Simulation summary

Q: What does PBEsol + Boltzmann transport with a constant mean free path give for RhGa3 (P4_2/mnm) (r2SCAN-optimized geometry) (remark: the same calculation in r2SCAN missed its lab check; a component's sign depends on the scattering that is assumed)?
A: The ordinary weak-field Hall coefficient at 295 K (negative if electron-like) (field along a) is 8.84 ×10⁻¹⁰ m³/C, the ordinary weak-field Hall coefficient at 295 K (negative if electron-like) (field along c) is -24.3 ×10⁻¹⁰ m³/C and the ordinary weak-field Hall coefficient at 295 K (negative if electron-like) (averaged over directions) is -2.22 ×10⁻¹⁰ m³/C.

Q: What does r²SCAN+rVV10 give for the reaction Al(Me2amd)3* + 3 H* (on O) → Al vacancy holding 3 H + Al(Me2amd)3(g) (Me2amd = N,N'-dimethylacetamidinate) at a top Al atom (originally bonded to 3 O) on bare a-Al2O3 (1.11 nm^2 surface supercell) (remark: not checked against measurements; a state may be metastable; crowded by its periodic images; one patch of a glass that a learned potential made)?
A: The desorption energy of the etch product is 3.03 eV.

Q: What does transition-state theory on HSE06-D3(BJ)//r²SCAN+rVV10 give for the reaction O-H* + HfCp(OMe)3 → O-Hf(C5H5)(OMe)2* + MeOH (HfCp(OMe)3 = (cyclopentadienyl)trimethoxohafnium) on amorphous MoO3 with 4.1 OH per nm² (a model of molybdenum's native oxide) (1.46 nm² cell, gas at 10 Pa) (remark: r2SCAN+rVV10 missed its lab check on sticking probabilities; an upper limit; from a constrained structure, not a true saddle; includes a rearrangement of the surface; one patch of a glass that a learned potential made; with estimated vibrations)?
A: The Arrhenius activation energy of the reaction from the adsorbed state (250 °C) is 0.64 eV and the log10 of the rate constant of the reaction from the adsorbed state in s⁻¹ (250 °C) is 7.5.

Q: What does ωB97M-V//r²SCAN+rVV10 give for the reaction Mn(acac)* + Cl* + Hacac(g) → Mn(acac)2* + HCl(g) at a top Mn atom (originally bonded to 5 Cl) on MnCl2(10-14) surface (1.58 nm^2 surface supercell) (remark: not checked against measurements)?
A: The reaction energy of the ligand's uptake is 0.00 eV.

Task: estimate the transition-state theory on ωB97M-V//r²SCAN+rVV10 result for the reaction Hf(NEtMe)4 → HfC12H32N4(H)* (in which the surface's O-H bond parts, with what it took from the surface in brackets; Hf(NEtMe)4 = tetrakis(ethylmethylamido)hafnium) at a full inhibitor layer of (dimethylamino)trimethylsilane (bound by SiMe3(NMe2) + H* → SiC3H9* + C2H7N; 2.5 per nm²) on a-HfO2 with an OH site density of 6.7 sites/nm² (lateral cell area 1.19 nm², under 10 Pa of gas) (remark: not checked against measurements; a product has no bond to the surface, and might desorb; an unconfirmed saddle; one patch of a glass that a learned potential made; the product can fall back, so it assumes a further step that takes 1 s; with estimated vibrations).
Answer: log10 of the net rate per site in s⁻¹, ignoring competing reactions (150 °C) -11.4, log10 of the net rate per site in s⁻¹, ignoring competing reactions (250 °C) -13.1 and log10 of the net rate per site in s⁻¹, ignoring competing reactions (350 °C) -14.2

Task: estimate the HSE06 on r²SCAN geometries result for a Zn atom (neighbours O at 1.95, 1.97, 2.03 and 2.12 Å; H at 2.11 Å; nearest metal Zn at 2.91 Å; 2.11 Å from the defect) at interstitial H (charge 0; as H on metal; nearest metals Zn at 1.8 Å, Zn at 1.8 Å, Zn at 2.1 Å, Zn at 2.4 Å and Ga at 3.0 Å) in amorphous In-Ga-Zn oxide (In:Ga:Zn = 1:3:6) (remark: a learned potential made the glass; the structure isn't a minimum in HSE06; this form is never the stable one in HSE06).
Answer: net s spin on the atom (in its PAW sphere) -0.003 electrons, net p spin on the atom (in its PAW sphere) -0.002 electrons and net d spin on the atom (in its PAW sphere) 0.011 electrons

Q: What does r²SCAN+rVV10 give for the reaction O-H* + MoO2Cl2 → O-MoO2Cl* + HCl at a full inhibitor layer of bis(dimethylamino)dimethylsilane (bound by SiMe2(NMe2)2 + H* → SiC4H12N* + C2H7N; 2.0 per nm²), less one molecule per cell, on a-TiO2 with an OH site density of 4.1 sites/nm² (simulation cell cross-section 1.46 nm²) (remark: one patch of a glass that a learned potential made)?
A: The Bader charge of the reacting O atom at the transition state is -1.19 e, the Bader charge of the reacting H atom at the transition state is 0.54 e, the Bader charge of the reacting Mo atom at the transition state is 2.56 e and the Bader charge of the reacting Cl atom at the transition state is -0.62 e.

Task: estimate the r2SCAN result for indium-doped wurtzite GaN (33.3% of cation sites) ((0001) thin film under +3% biaxial strain, one quasirandom Ga32In16N48 supercell) (remark: not checked against measurements).
Answer: lattice constant a 3.403 Å and lattice constant c 5.265 Å

Task: estimate the transition-state theory on r²SCAN+rVV10 result for the reaction Ge2H6(g) → GeH3* + GeH3* (dissociative adsorption) at the two atoms of one dimer (bare Si and bare Si) on otherwise H-covered Si(001)-2×1, with one P atom just under the site (2.36 nm² cell) (remark: this method missed its lab check on barriers; a lower path may exist).
Answer: log10 of the rate constant of crossing the barrier in s⁻¹ (from the adsorbed state, 800 °C) 10.0 and log10 of the rate constant of crossing the barrier in s⁻¹ (from the adsorbed state, 1000 °C) 10.4

Task: estimate the transition-state theory on optB88-vdW//r²SCAN+rVV10 result for the reaction O-H* + TiI4 → O-TiI3* + HI on methylated amorphous SiO2 as a model for SiOCH, with 2.8 Si–CH3 nm⁻² and 1.4 OH nm⁻² (lateral cell area 1.45 nm², under 10 Pa of gas) (remark: r2SCAN+rVV10 missed its lab check on sticking probabilities; one patch of a glass that a learned potential made; the slab may have a lower form).
Answer: Arrhenius activation energy of the reaction from the adsorbed state (250 °C) 0.36 eV, log10 of the rate constant of the reaction from the adsorbed state in s⁻¹ (250 °C) 8.9, log10 of the reverse rate constant in s⁻¹ (250 °C) 6.2 and log10 of the reaction probability per collision (250 °C) -1.9

Q: What does LDA give for tetragonal (P42/nmc) Hf0.5Zr0.5O2 with uncompensated vacancies on 4.69% of the O sites (stress-free, one quasi-random Hf16Zr16O61 cell) (remark: not checked against measurements)?
A: The shortest edge of the pseudocubic cell is 5.009 Å, the middle edge of the pseudocubic cell is 5.010 Å and the longest edge of the pseudocubic cell is 5.093 Å.

Task: estimate the ωB97X-D3(BJ) result for gaseous Zn(SiMe3)2⁺ (doublet, cation of: bis(trimethylsilyl)zinc).
Answer: Hirshfeld charge on the Zn atom 0.37 e, Hirshfeld charge on each trimethylsilyl ligand 0.32 e, Hirshfeld spin population on the Zn atom 0.20 and Hirshfeld spin population on each trimethylsilyl ligand 0.40

Q: What does HSE06 on r²SCAN geometries give for a hydroxyl's O at interstitial H (charge +1) in non-crystalline Ga-Zn oxide of metal composition Ga:Zn = 5:1 (remark: such values missed their lab check; a learned potential made the glass; some sites include a lasting rearrangement of the glass)?
A: The size of the quadrupole coupling C_Q of ¹⁷O (mean over 8 sites) is 6.17 MHz, the size of the quadrupole coupling C_Q of ¹⁷O (lowest of 8 sites) is 4.39 MHz, the size of the quadrupole coupling C_Q of ¹⁷O (highest of 8 sites) is 8.03 MHz and the scatter (1σ) of the size of the quadrupole coupling C_Q of ¹⁷O (over 8 sites) is 1.12 MHz.

Q: What does r²SCAN+rVV10 give for the band of the antisymmetric Ge-H stretch of GeH3 bonded to Ge (2 modes per cell) at the reacting site after the step GeH4(g) → GeH3* + H* (at neighbouring atoms of two dimers in one row (bare Si and bare Ge)) on bare Si(001) slab with the (2×1) reconstruction (supercell cross-section 2.4 nm²) (remark: the product may have lower forms)?
A: The harmonic wavenumber (intensity-weighted mean) is 2161 cm-1, the anharmonic wavenumber (Morse estimate) is 2083 cm-1 and the harmonic wavenumber with D in place of H is 1540 cm-1.

Q: What does r²SCAN+rVV10//rev-vdW-DF2 give for the reaction Ir(MeCp)(chd)* → Ir(cyclo[C(CH2)CHCHCHCH])(chd)* + H* on Ir(111) precovered with 7.4 O per nm² (1.61 nm² cell, chd: 1,3-cyclohexadiene) (remark: the same calculation in rev-vdW-DF2 missed its lab check on clean surfaces' barriers; the barrier may be too high, as the path starts above the reactants' lowest state; any barrier to entering the layer is left out)?
A: The energy of the transition state relative to the gas-phase reactant is -0.34 eV.

Q: What does detailed balance with unit sticking on r²SCAN+rVV10//rev-vdW-DF2 give for CH2CHCHCO adsorbed on Rh(211) (remark: the same calculation in rev-vdW-DF2 missed its lab check on binding energies; the slab's lower magnetic state isn't used)?
A: The log10 of the desorption rate constant in s⁻¹ (200 °C) is -19.4, the log10 of the desorption rate constant in s⁻¹ (300 °C) is -12.6 and the log10 of the desorption rate constant in s⁻¹ (400 °C) is -8.0.

Task: estimate the detailed balance with unit sticking on optB88-vdW//rev-vdW-DF2 result for Si3H8 adsorbed on Ni-terminated δ-Ni2Si(100) (axes b < a < c) (remark: the same calculation in rev-vdW-DF2 missed its lab check on binding energies; an adsorbate has partly split).
Answer: log10 of the desorption rate constant in s⁻¹ (200 °C) -15.2, log10 of the desorption rate constant in s⁻¹ (300 °C) -9.2 and log10 of the desorption rate constant in s⁻¹ (400 °C) -5.1

Task: estimate the r2SCAN result for N at the Σ9 (114)[1-10] symmetric tilt grain boundary in fcc Cu (one solute atom per 1.08 nm²) (remark: not checked against measurements; the fracture surfaces are metastable).
Answer: free-surface segregation energy from an interstitial site in bulk Cu (negative if bound) (solute left where the cleavage finds it) -0.82 eV

Task: estimate the PBE0-D3(BJ) result for gaseous PtF4 (remark: spin-orbit coupling is treated only roughly).
Answer: energy of the broken-symmetry singlet relative to the triplet 23.6 kJ/mol

Q: What does ωB97X-D3(BJ) give for gaseous NbF5(PH3)⁻ (doublet, anion of: pentafluoro(phosphine)niobium)?
A: The largest F-Nb-P angle is 176 degrees.

Task: estimate the r²SCAN+rVV10 result for brookite TiO2 with 2 Al for Ti and 2 Ta for Ti in 8 formula units (stress-free P1 structure, lowest-energy arrangement identified) (remark: not checked against measurements; the brookite cell's phonons weren't tested).
Answer: mean bond length of Al 1.908 Å, effective coordination number of Al 6, mean bond length of Ti 1.939 Å, effective coordination number of Ti 5.6, mean bond length of Ta 1.971 Å and effective coordination number of Ta 5.8

Task: estimate the optB88-vdW//rev-vdW-DF2 result for CHNC(CH3)NC* → CNC(CH3)NC* + H* on Ni(111) (remark: not checked against measurements).
Answer: reaction energy (each species adsorbed separately) -0.70 eV

Task: estimate the ωB97X-D3(BJ) result for gaseous SiHEt3 (name: triethylsilane).
Answer: Si-H distance (center to ligand) 1.496 Å, Si-C distance (center to ligand) 1.878 Å, smallest C-Si-C angle 110 degrees, largest C-Si-C angle 111 degrees, smallest C-Si-H angle 108 degrees and largest C-Si-H angle 109 degrees

Task: estimate the transition-state theory on HSE06-D3(BJ)//r²SCAN+rVV10 result for the reaction O-H* + MoF6 → O-MoF5* + HF on a-Ta2O5 with an OH site density of 4.7 sites/nm² (lateral cell area 1.27 nm², under 10 Pa of gas) (remark: not checked against measurements; one patch of a glass that a learned potential made; other bonds change too; the slab has a lower form).
Answer: Arrhenius activation energy of desorption of the gaseous product (250 °C) 0.36 eV and log10 of the rate constant of desorption of the gaseous product in s⁻¹ (250 °C) 12.1

Task: estimate the HSE06 result for a Zr dopant on a Mo site in 2H-molybdenum(IV) sulfide (remark: less sure for a partly filled d or f shell).
Answer: transition level above valence band (0/-1) 0.22 eV, transition level below conduction band (0/-1) 1.23 eV, transition level above valence band (-1/-2) 0.73 eV and transition level below conduction band (-1/-2) 0.72 eV

Task: estimate the LAK on r²SCAN geometries result for an O atom (bonded to 3 In and 1 Zn at 1.99 to 2.33 Å) in amorphous In-Ga-Zn oxide (In:Ga:Zn = 3:1:1) (defect-free, quenched sample 3) (remark: such values missed their lab check; a learned potential made the glass).
Answer: quadrupole coupling C_Q of ¹⁷O -2.84 MHz

Task: estimate the RPBE result for a one-atom-thick Mo film lattice-matched to W(110) (remark: the added element's arrangement is assumed).
Answer: work function 4.37 eV

Task: estimate the harmonic transition-state theory on rev-vdW-DF2 result for MoOCl4* → MoCl4* + O* on Mo(110) (remark: this method missed its lab check on barriers; the saddle has no imaginary mode on a rigid slab; it probably has a faster way to split; further bonds break past the saddle).
Answer: log10 of the forward rate constant in s⁻¹ (200 °C) 10.7, log10 of the forward rate constant in s⁻¹ (300 °C) 11.0, log10 of the forward rate constant in s⁻¹ (400 °C) 11.2, log10 of the backward rate constant in s⁻¹ (300 °C, per site at unit coverages) 1.0 and log10 of the reaction probability per collision from the gas (300 °C) 0.0

Q: What does r²SCAN-D4//ωB97X-D3(BJ) give for gaseous Ir(N2) (name: (dinitrogen)iridium) (remark: not checked against measurements; includes a large, rough spin-orbit shift; a ground state's spin is unsure)?
A: The adiabatic electron affinity is 1.35 eV and the anion vertical detachment energy is 1.28 eV.

Task: estimate the r²SCAN+rVV10 result for the reaction Si-O + H2O → Si-OH + H-O of one molecule with one Si-O bond in 7 at.% F-doped silica glass (SiOF) modeled as Si36F8O68 (pre-reaction complex at a representative 1.63 Å Si–O bond, attacked Si coordinated by 4 O, leaving O by 2 Si at 130° to that bond) (remark: the glass is a bond-switching model).
Answer: Bader charge of the attacked Si 3.27 e, Bader charge of the leaving O -1.63 e, Bader charge of the molecule's O -1.30 e and Bader charge of the transferred H 0.63 e

Task: estimate the r²SCAN+rVV10 result for AlEt3 adsorbed on bare β-Ga2O3(010) (coverage 0.73 per nm², intact) (remark: not checked against measurements; partly dissociated, with a bond stretched by over 18%; counts from the monomer, though the vapour can be largely dimers; the surface is metastable, as it has a lower form; at best metastable, as a reacted form is lower in r2SCAN+rVV10).
Answer: adsorption energy (negative if bound) -3.33 eV

Q: What does r²SCAN+rVV10 give for the etch step (*O)SiF3 + HF(g) → *OH + SiF4(g) (HF breaking the last Si-O back bond; once the site has reacted with 2 HF; the site also has a dative bond to *NH2) on a-Si2N2O (1.7 NH2 nm⁻², 3.4 OH nm⁻², 3.4 NH nm⁻²) (at the Si that starts bonded to F at 1.64, F at 1.64, F at 1.67, N at 1.75 and O at 1.77 Å, whose 1.77 Å bond breaks, 1.18 nm² cell) (remark: its edge-sharing tetrahedra may be unusually reactive; one patch of a glass that a learned potential made; one site of one small amorphous model; other bonds change too; the reference surface relaxed to a lower form; the surface is metastable, as it has a lower form)?
A: The length of the new O-H bond in the product is 1.00 Å.